{"formula": "TiSnTe", "sg": "P4/nmm, no. 129", "xc": "a learned potential, harmonic, on a structure that the potential relaxed and DFT didn't", "minimum optical mode frequency at Γ from a machine-learning force field (MLFF, imaginary modes negative) [cm-1]": 72, "highest Γ-point phonon frequency without LO-TO splitting (machine-learning potential) [cm-1]": 262, "phonon ω_min over cell-doubling q (ML potential, < 0 if imaginary) [cm-1]": 46, "frequency of the most unstable phonon mode with a machine-learned interatomic potential (negative, or 0 if all modes are stable) [cm-1]": 0, "highest phonon frequency from a machine-learned interatomic potential [cm-1]": 262, "mean phonon frequency ⟨ω⟩ (MLIP) [cm-1]": 145}
{"formula": "ordered Mg0.5Zn0.5", "sg": "Pm-3m, no. 221", "xc": "a learned potential, harmonic, on a structure that the potential relaxed and DFT didn't", "minimum optical mode frequency at Γ from a machine-learning force field (MLFF, imaginary modes negative) [cm-1]": 204, "highest Γ-point phonon frequency without LO-TO splitting (machine-learning potential) [cm-1]": 204, "phonon ω_min over cell-doubling q (ML potential, < 0 if imaginary) [cm-1]": -18, "frequency of the most unstable phonon mode with a machine-learned interatomic potential (negative, or 0 if all modes are stable) [cm-1]": -18, "highest phonon frequency from a machine-learned interatomic potential [cm-1]": 249}
{"formula": "Li4BSb", "sg": "Cmmm, no. 65", "xc": "a learned potential, harmonic, on a structure that the potential relaxed and DFT didn't", "minimum optical mode frequency at Γ from a machine-learning force field (MLFF, imaginary modes negative) [cm-1]": 16, "highest Γ-point phonon frequency without LO-TO splitting (machine-learning potential) [cm-1]": 1437, "phonon ω_min over cell-doubling q (ML potential, < 0 if imaginary) [cm-1]": -79, "frequency of the most unstable phonon mode with a machine-learned interatomic potential (negative, or 0 if all modes are stable) [cm-1]": -79, "highest phonon frequency from a machine-learned interatomic potential [cm-1]": 1541}
{"formula": "Li5NbH2Si2O10", "sg": "Pmm2", "xc": "a learned potential, harmonic, on a structure that the potential relaxed and DFT didn't", "minimum optical mode frequency at Γ from a machine-learning force field (MLFF, imaginary modes negative) [cm-1]": -107, "highest Γ-point phonon frequency without LO-TO splitting (machine-learning potential) [cm-1]": 3385, "phonon ω_min over cell-doubling q (ML potential, < 0 if imaginary) [cm-1]": -112, "frequency of the most unstable phonon mode with a machine-learned interatomic potential (negative, or 0 if all modes are stable) [cm-1]": -112, "highest phonon frequency from a machine-learned interatomic potential [cm-1]": 3416}
{"formula": "Cs2CN4", "sg": "Pnma, no. 62", "xc": "a learned potential, harmonic, on a structure that the potential relaxed and DFT didn't", "minimum optical mode frequency at Γ from a machine-learning force field (MLFF, imaginary modes negative) [cm-1]": 19, "highest Γ-point phonon frequency without LO-TO splitting (machine-learning potential) [cm-1]": 2095, "phonon ω_min over cell-doubling q (ML potential, < 0 if imaginary) [cm-1]": 10, "frequency of the most unstable phonon mode with a machine-learned interatomic potential (negative, or 0 if all modes are stable) [cm-1]": 0, "highest phonon frequency from a machine-learned interatomic potential [cm-1]": 2114, "mean phonon frequency ⟨ω⟩ (MLIP) [cm-1]": 399}
{"formula": "KIn2AlF6", "sg": "R-3, no. 148", "xc": "a learned potential, harmonic, on a structure that the potential relaxed and DFT didn't", "minimum optical mode frequency at Γ from a machine-learning force field (MLFF, imaginary modes negative) [cm-1]": 54, "highest Γ-point phonon frequency without LO-TO splitting (machine-learning potential) [cm-1]": 588, "phonon ω_min over cell-doubling q (ML potential, < 0 if imaginary) [cm-1]": 31, "frequency of the most unstable phonon mode with a machine-learned interatomic potential (negative, or 0 if all modes are stable) [cm-1]": 0, "highest phonon frequency from a machine-learned interatomic potential [cm-1]": 656, "mean phonon frequency ⟨ω⟩ (MLIP) [cm-1]": 235}
{"formula": "RhCuH2", "sg": "P4/mmm, no. 123", "case": "element: H", "xc": "PET-OMAD, harmonic (on a structure that the potential relaxed and DFT didn't)", "minimum optical mode frequency at Γ from a machine-learning force field (MLFF, imaginary modes negative) [cm-1]": 170, "highest Γ-point phonon frequency without LO-TO splitting (machine-learning potential) [cm-1]": 1015, "phonon ω_min over cell-doubling q (ML potential, < 0 if imaginary) [cm-1]": 70, "frequency of the most unstable phonon mode with a machine-learned interatomic potential (negative, or 0 if all modes are stable) [cm-1]": 0, "highest phonon frequency from a machine-learned interatomic potential [cm-1]": 1227, "mean phonon frequency ⟨ω⟩ (MLIP) [cm-1]": 426}
{"formula": "GdCo2NiB2", "sg": "Cmmm", "xc": "a learned potential, harmonic, on a structure that the potential relaxed and DFT didn't", "minimum optical mode frequency at Γ from a machine-learning force field (MLFF, imaginary modes negative) [cm-1]": 136, "highest Γ-point phonon frequency without LO-TO splitting (machine-learning potential) [cm-1]": 577, "phonon ω_min over cell-doubling q (ML potential, < 0 if imaginary) [cm-1]": 52, "frequency of the most unstable phonon mode with a machine-learned interatomic potential (negative, or 0 if all modes are stable) [cm-1]": 0, "highest phonon frequency from a machine-learned interatomic potential [cm-1]": 640, "mean phonon frequency ⟨ω⟩ (MLIP) [cm-1]": 284}